With PBE0-D3(BJ)/SMD//B3LYP-D4 with no outer waters, we obtain for the aqueous conversion of [Cu(C2O4)(H2O)]⁻ (distorted T-shaped, singlet, ligand bound by 2 carboxyl O) to [Cu(C2O4)(H2O)2]⁻ (tetrahedral, singlet, ligand bound by 2 carboxyl O) (balanced by liquid water; ligand, in any protonation state: oxalate) (remark: not checked against measurements) a change in standard Gibbs free energy at 25 °C of 15.4 kJ mol⁻¹.

With r2SCAN, we obtain for Si [Fd-3m] (under a constant hydrostatic pressure of 8 GPa, in tension along [100], other stresses relaxed, stress and strain counted from the hydrostatic state) a smallest Christoffel matrix eigenvalue ρv² over all directions at 15% tensile strain of 12.4 GPa and a smallest Christoffel matrix eigenvalue ρv² over all directions at 20% tensile strain of 1.1 GPa.

With B2GP-PLYP-D3(BJ)//ωB97X-D3(BJ), we obtain for the gas-phase dissociative electron attachment e⁻ + ZrCl(OMe) → ZrCl + OCH3⁻ (remark: not checked against measurements; a ground state's spin is unsure) a 0 K thermochemical limit for the reaction of 3.89 eV.

Calculations on Na on Si's site in Si2ON2 [Cmc21] with r²SCAN with HSE06 band edges + a polaron self-interaction correction (remark: an unsure finite-size correction) yield an E<sub>ZPL</sub> (electron capture, initial charge -2) of 3.08 eV, a structural relaxation energy after a defect of charge -2 captures an electron of 0.98 eV, an average phonon energy for electron capture in charge state -2 of 99 meV, a Huang–Rhys factor (lower bound) for electron capture in the -2 charge state of 9.9, a classical CC-diagram barrier to nonradiative electron trapping by a defect of charge -2 of 1.13 eV and an emission FWHM at 300 K for electron capture in charge state -2 of 0.75 eV.

With HSE06, we obtain for a boron interstitial in orthorhombic GeAsSe [No. 52] (Δμ<sub>i</sub> = 0 for all elements, relative to the elemental phases) (remark: a lower state may be missing; the guest may have taken a host atom's site; not checked against measurements) a formation energy for E<sub>F</sub> in the middle of the band gap of 2.01 eV, an energetically most favorable charge state, Fermi level halfway between VBM and CBM of 1 e and an energy of formation for net charge +1 with the electron chemical potential at the VBM of 0.86 eV.

With r²SCAN-D4/SMD//B3LYP-D4 with 12 explicit outer waters, we obtain for the aqueous equilibrium [Fe(C2H7O7P2)(H2O)4]²⁺ + H2O ⇌ [Fe(C2H6O7P2)(H2O)5]⁺ + H⁺ (ligand, in any protonation state: 1-hydroxyethane-1,1-diphosphonate) (remark: the same calculation in ωB97M-V/SMD missed its lab check; the method's mean absolute error on like measurements is 2.6 log units) a pK_a at 25 °C of 1.4.

With r²SCAN+rVV10, we obtain for a surface Si atom (bonded to H, 4 Ni and Si; 0.1 Å above the adsorbate-free surface's top heavy atom) beside reacted B2H6 (split into B2H5 (on Ni and Si) and H (on Si)) on bare NiSi(010), in the setting Pnma, whose b is the shortest axis (coverage 0.89 per nm²) (remark: the thin slab distorts; the surface is metastable, as it has a lower form; other products may be lower) an interatomic distance between bonded Si and H atoms of 1.50 Å, a shortest Si–Ni bond of 2.28 Å, a length of the longest silicon–nickel bond of 2.46 Å and a silicon–silicon bond length of 2.46 Å.

With PBE0-D3(BJ)/SMD//B3LYP-D4 with 12 explicit outer waters, we obtain for the aqueous half-reaction [RuF3(H2O)3] + e⁻ ⇌ [RuF3(H2O)3]⁻ (remark: the method's mean absolute error on like measurements is 0.19 V) an E°_red (vs. SHE) of -0.49 V.